Simulation summary

[RPBE//rev-vdW-DF2] an adlayer of CH on Si-terminated IrSi(011) (axes b < a < c), 1.57 nm² cell (remark: not checked against measurements; the surface itself rearranges; lies above a mixture of thinner and denser layers in rev-vdW-DF2): mean formation energy per adsorbate at 2.5 per nm², against CH4(g) and H2(g) = 2.12 eV, mean formation energy per adsorbate at 5.1 per nm², against CH4(g) and H2(g) = 2.14 eV
[r²SCAN+rVV10//rev-vdW-DF2] atomic B adlayer on Co(0001), simulation cell of 0.85 nm² in the surface plane (remark: not checked against measurements; the surface itself rearranges; its magnetic state may differ from rev-vdW-DF2's): mean formation energy per adsorbate at 23.5 per nm², against BH3(g) and H2(g) = -1.05 eV
[RPBE//rev-vdW-DF2] SiH3 overlayer on ScSi(010) (mixed Sc/Si termination, c < a < b), simulation cell of 1.16 nm² in the surface plane (remark: not checked against measurements; at best metastable in rev-vdW-DF2): mean formation energy per adsorbate at 8.6 per nm², against SiH4(g) and H2(g) = 0.30 eV
[rev-vdW-DF2] SiH3 adlayer on the Si-terminated C49-TiSi2(021) surface (a < c < b), simulation cell of 1.36 nm² in the surface plane (remark: not checked against measurements; the surface itself rearranges): mean formation energy per adsorbate at 8.1 per nm², against SiH4(g) and H2(g) = -0.35 eV
[r²SCAN+rVV10//rev-vdW-DF2] adlayer of atomic Si on Ru/Si-terminated CsCl-type RuSi(110), simulation cell of 0.97 nm² in the surface plane (remark: not checked against measurements; lies above a mixture of thinner and denser layers in rev-vdW-DF2): mean formation energy per adsorbate at 4.1 per nm², against SiH4(g) and H2(g) = -0.26 eV, mean formation energy per adsorbate at 6.2 per nm², against SiH4(g) and H2(g) = -0.24 eV, mean formation energy per adsorbate at 8.2 per nm², against SiH4(g) and H2(g) = -0.27 eV
[r²SCAN+rVV10//rev-vdW-DF2] cyclopentadienyl (Cp) adlayer on Ru(10-15), simulation cell of 1.35 nm² in the surface plane (remark: not checked against measurements; a forced packing, past saturation): mean formation energy per adsorbate at 5.2 per nm², against CH4(g) and H2(g) = 5.56 eV
[r²SCAN+rVV10//rev-vdW-DF2] iridium (111) surface with adsorbed CH3C, simulation cell of 1.03 nm² in the surface plane: mean formation energy per adsorbate at 1.0 per nm², against CH4(g) and H2(g) = 0.71 eV, mean formation energy per adsorbate at 2.9 per nm², against CH4(g) and H2(g) = 0.78 eV, mean formation energy per adsorbate at 3.9 per nm², against CH4(g) and H2(g) = 0.83 eV, mean formation energy per adsorbate at 4.8 per nm², against CH4(g) and H2(g) = 0.88 eV, mean formation energy per adsorbate at 5.8 per nm², against CH4(g) and H2(g) = 0.92 eV, mean formation energy per adsorbate at 6.8 per nm², against CH4(g) and H2(g) = 0.97 eV
[RPBE//rev-vdW-DF2] atomic I overlayer on the Co-Si co-terminated (100) face of CoSi, simulation cell of 1.17 nm² in the surface plane (remark: not checked against measurements): mean energy of formation per adsorbate from I2(g) at 6.0 per nm² = -0.88 eV, mean energy of formation per adsorbate from I2(g) at 6.8 per nm² = -0.71 eV, mean energy of formation per adsorbate from I2(g) at 8.5 per nm² = -0.42 eV
[optB88-vdW//rev-vdW-DF2] atomic P adlayer on Rh(111), simulation cell of 1.01 nm² in the surface plane (remark: the surface itself rearranges; lies above a mixture of thinner and denser layers in rev-vdW-DF2): mean formation energy per adsorbate at 17.9 per nm², against PH3(g) and H2(g) = -0.76 eV
[optB88-vdW//rev-vdW-DF2] an adlayer of atomic Ti on N/Ti-terminated TiN(100), 1.07 nm² cell (remark: not checked against measurements; lies above a mixture of thinner and denser layers in rev-vdW-DF2; the program warned about an electronic state): adlayer formation energy per adsorbate at 7.5/nm², with bulk Ti as the reference state = 0.51 eV, adlayer formation energy per adsorbate at 13.0/nm², with bulk Ti as the reference state = 0.17 eV
[rev-vdW-DF2] atomic N adlayer on Ni(111), simulation cell of 0.85 nm² in the surface plane (remark: not checked against measurements; at best metastable in rev-vdW-DF2; lies above a mixture of thinner and denser layers in rev-vdW-DF2): mean energy of formation per adsorbate from N2(g) at 16.5 per nm² = 1.06 eV
[optB88-vdW//rev-vdW-DF2] an adlayer of atomic H on Mo(110), 1.12 nm² cell: mean energy of formation per adsorbate from H2(g) at 15.2 per nm² = -0.62 eV, mean energy of formation per adsorbate from H2(g) at 16.9 per nm² = -0.56 eV
[rev-vdW-DF2] layer of adsorbed CH3O on N-terminated ε-TaN(10-11), simulation cell of 1.12 nm² in the surface plane (remark: not checked against measurements): coverage-dependent average formation energy per adsorbate, θ = 0.9 nm⁻², relative to CH4, H2O and H2 in the gas phase = -1.16 eV, coverage-dependent average formation energy per adsorbate, θ = 1.8 nm⁻², relative to CH4, H2O and H2 in the gas phase = -1.15 eV, coverage-dependent average formation energy per adsorbate, θ = 3.6 nm⁻², relative to CH4, H2O and H2 in the gas phase = -1.13 eV, coverage-dependent average formation energy per adsorbate, θ = 5.4 nm⁻², relative to CH4, H2O and H2 in the gas phase = -0.98 eV, coverage-dependent average formation energy per adsorbate, θ = 6.3 nm⁻², relative to CH4, H2O and H2 in the gas phase = -0.89 eV, coverage-dependent average formation energy per adsorbate, θ = 7.1 nm⁻², relative to CH4, H2O and H2 in the gas phase = -0.80 eV
[optB88-vdW//rev-vdW-DF2] O-adsorbed PtSi(011) (Si termination, axis order b < a < c), simulation cell of 1.58 nm² in the surface plane (remark: not checked against measurements; the surface itself rearranges; may be far too high, as forms that rebuild the surface were set aside): mean energy of formation per adsorbate from O2(g) at 7.6 per nm² = -3.08 eV, mean energy of formation per adsorbate from O2(g) at 10.8 per nm² = -2.96 eV
[rev-vdW-DF2] an adlayer of SiCl on Si-terminated tetragonal WSi2(112), 1.24 nm² cell (remark: not checked against measurements; the surface itself rearranges; at best metastable in rev-vdW-DF2): coverage-dependent average formation energy per adsorbate, θ = 9.6 nm⁻², relative to SiH4, HCl and H2 in the gas phase = -1.11 eV
[RPBE//rev-vdW-DF2] an adlayer of CHC on Si-terminated MnP-type RhSi(011) (axes b < a < c), 1.58 nm² cell (remark: not checked against measurements; the surface itself rearranges): mean formation energy per adsorbate at 6.3 per nm², against CH4(g) and H2(g) = 4.31 eV, mean formation energy per adsorbate at 10.7 per nm², against CH4(g) and H2(g) = 4.66 eV
[RPBE//rev-vdW-DF2] CHC(ads) on θ-phase CuAl2(001), Al termination, simulation cell of 1.46 nm² in the surface plane (remark: not checked against measurements; the surface itself rearranges; the thin slab's top layer has slid): mean formation energy per adsorbate at 5.5 per nm², against CH4(g) and H2(g) = 3.97 eV
[RPBE//rev-vdW-DF2] CH(ads) on RhAl(110), mixed Al–Rh termination, simulation cell of 1.01 nm² in the surface plane (remark: not checked against measurements): mean formation energy per adsorbate at 1.0 per nm², against CH4(g) and H2(g) = 2.19 eV, mean formation energy per adsorbate at 4.0 per nm², against CH4(g) and H2(g) = 2.24 eV, mean formation energy per adsorbate at 5.9 per nm², against CH4(g) and H2(g) = 2.42 eV, mean formation energy per adsorbate at 7.9 per nm², against CH4(g) and H2(g) = 2.49 eV, mean formation energy per adsorbate at 9.9 per nm², against CH4(g) and H2(g) = 2.56 eV
[RPBE//rev-vdW-DF2] an adlayer of SiCl on Si-terminated ZrSi2(021) (axes c < a < b), 0.92 nm² cell (remark: not checked against measurements): coverage-dependent average formation energy per adsorbate, θ = 1.1 nm⁻², relative to SiH4, HCl and H2 in the gas phase = -1.31 eV, coverage-dependent average formation energy per adsorbate, θ = 2.2 nm⁻², relative to SiH4, HCl and H2 in the gas phase = -1.13 eV, coverage-dependent average formation energy per adsorbate, θ = 3.3 nm⁻², relative to SiH4, HCl and H2 in the gas phase = -1.03 eV, coverage-dependent average formation energy per adsorbate, θ = 5.5 nm⁻², relative to SiH4, HCl and H2 in the gas phase = -0.80 eV, coverage-dependent average formation energy per adsorbate, θ = 6.6 nm⁻², relative to SiH4, HCl and H2 in the gas phase = -0.71 eV, coverage-dependent average formation energy per adsorbate, θ = 7.6 nm⁻², relative to SiH4, HCl and H2 in the gas phase = -0.60 eV
[r²SCAN+rVV10//rev-vdW-DF2] tungsten (110) surface with adsorbed SiCl, simulation cell of 1.14 nm² in the surface plane: coverage-dependent average formation energy per adsorbate, θ = 0.9 nm⁻², relative to SiH4, HCl and H2 in the gas phase = -2.82 eV, coverage-dependent average formation energy per adsorbate, θ = 3.5 nm⁻², relative to SiH4, HCl and H2 in the gas phase = -2.86 eV, coverage-dependent average formation energy per adsorbate, θ = 5.3 nm⁻², relative to SiH4, HCl and H2 in the gas phase = -2.80 eV, coverage-dependent average formation energy per adsorbate, θ = 7.0 nm⁻², relative to SiH4, HCl and H2 in the gas phase = -2.77 eV, coverage-dependent average formation energy per adsorbate, θ = 8.8 nm⁻², relative to SiH4, HCl and H2 in the gas phase = -2.56 eV, coverage-dependent average formation energy per adsorbate, θ = 10.5 nm⁻², relative to SiH4, HCl and H2 in the gas phase = -2.41 eV
[r²SCAN+rVV10//rev-vdW-DF2] adlayer of atomic Mo on Mo/N-terminated β-Mo2N(001), simulation cell of 1.08 nm² in the surface plane (remark: not checked against measurements; lies above a mixture of thinner and denser layers in rev-vdW-DF2): adlayer formation energy per adsorbate at 3.7/nm², with bulk Mo as the reference state = 1.44 eV, adlayer formation energy per adsorbate at 5.6/nm², with bulk Mo as the reference state = 1.21 eV, adlayer formation energy per adsorbate at 13.0/nm², with bulk Mo as the reference state = 0.85 eV, adlayer formation energy per adsorbate at 16.7/nm², with bulk Mo as the reference state = 0.62 eV
[r²SCAN+rVV10//rev-vdW-DF2] atomic N adlayer on Pt(111), simulation cell of 1.29 nm² in the surface plane: mean energy of formation per adsorbate from N2(g) at 11.7 per nm² = 1.09 eV, mean energy of formation per adsorbate from N2(g) at 14.8 per nm² = 1.32 eV
[optB88-vdW//rev-vdW-DF2] adsorbate layer of NH2 on NbSi2(10-12) with Si termination, simulation cell of 1.53 nm² in the surface plane (remark: not checked against measurements): mean formation energy per adsorbate at 0.7 per nm², against NH3(g) and H2(g) = -1.29 eV, mean formation energy per adsorbate at 2.0 per nm², against NH3(g) and H2(g) = -1.24 eV, mean formation energy per adsorbate at 3.9 per nm², against NH3(g) and H2(g) = -1.08 eV, mean formation energy per adsorbate at 5.9 per nm², against NH3(g) and H2(g) = -0.93 eV
[rev-vdW-DF2] CH2CHCH2/δ-Ni2Si(100), Ni-terminated surface (lattice constants c > a > b), simulation cell of 1.05 nm² in the surface plane (remark: not checked against measurements; a forced packing, past saturation): mean formation energy per adsorbate at 7.6 per nm², against CH4(g) and H2(g) = 3.33 eV